{"formula": "magnesium tin oxide MgSnO2", "sg": "Pmm2", "xc": "PBE+D3(BJ)", "cell volume per atom [Å3/atom]": 16.2}